crystal; symmetry; system; theory; remark; result
Ca4Ag2ZnGa; R-3m; (11-20) surface, 7.7 Å film; HSE06; doubtful; density of states within about 0.2 eV of the Fermi level 0.614 states/eV per atom
beryllium cadmium telluride (Be₄CdTe₅); #119; -; PBEsol; -; "elastic constant C13 40.74 GPa; elastic constant C33 91.73 GPa; elastic constant C44 37.62 GPa; Poisson's ratio (Hill average) 0.263; longitudinal speed of sound in a polycrystal 4.255 km/s; transverse speed of sound in a polycrystal 2.415 km/s"
BaAg2TiF8; P2/m; V substituting for Ti, 1 in 4; PBEsol; -; "net spin moment of the cell 1 μB; largest spin moment on one atom 0.818 μB"
Y₂AgZn₄Al₃ intermetallic; #21; substitutional Cd on the Zn site (Cd_Zn) (site 2 of 3), 1 in every 12 substituted; PBEsol; -; substitution energy 0.35 eV
Mo3InS3; P63/m; (0001) surface, 6.6 Å film; r2SCAN+SOC; -; work function 4.54 eV
Ca1 H1 Sb1 Zn1; #160; -; MACE-MPA-0 (machine-learned potential); -; "shear modulus (Hill average) 29.54 GPa; Young's modulus (Hill average) 71.97 GPa; elastic constant C11 78.91 GPa; elastic constant C12 27.18 GPa; elastic constant C13 17.43 GPa; elastic constant C33 101.8 GPa"
(100)-oriented Al5 P4 Sb1 surface; #82; d_slab = 8.8 Å; BLYP+D3; doubtful: it includes the strain energy of another functional's geometry; surface energy 1.84 J/m2
bismuth platinum oxide (Bi₂Pt₂O₇); #227; substitutional As on the Bi site (As_Bi), 1 in every 8 substituted; HSE06; -; substitution energy 0.25 eV
lutetium bismuth oxide (LuBiO₃); #9; -; PBEsol; -; "lattice constant a 10.16 Å; lattice constant b 6.026 Å; lattice constant c 10.40 Å"
cesium silver lead chloride (Cs₂AgPbCl₆); #87; -; r2SCAN; -; "lattice constant a 7.583 Å; lattice constant c 10.72 Å"
BaPdInSn₂ intermetallic; #107; (100) surface, d_slab = 9.7 Å; HSE06; -; density of states within about 0.2 eV of the Fermi level 0.444 states/eV per atom
LiAgSb2O4; Pm; -; PBEsol; -; elastic Debye temperature 218.9 K
VGa₃ intermetallic; #139; (100) surface, d_slab = 5.5 Å; r2SCAN; doubtful: the cell may not be fully relaxed; "mean distance to the nearest neighbour 2.663 Å; distance between the film's outermost nuclei 3.955 Å; shortest distance between two atoms 2.555 Å"
zinc bismuth fluoride (ZnBi₂F₈); #12; substitutional S on the F site (S_F) (next to 1 Bi and 1 Zn), 1 in every 32 substituted; r2SCAN; -; "net spin moment of the cell 1 μB; largest spin moment on one atom 0.641 μB"
Hf₆CuGa₂ intermetallic; #189; -; rev-vdW-DF2; -; density of states within about 0.4 eV of the Fermi level 0.934 states/eV per atom
(010)-oriented As1 Ga3 In1 N3 surface; #8; d_slab = 3.5 Å; r2SCAN; -; "mean distance to the nearest neighbour 1.932 Å; distance between the film's outermost nuclei 4.028 Å; shortest distance between two atoms 1.824 Å"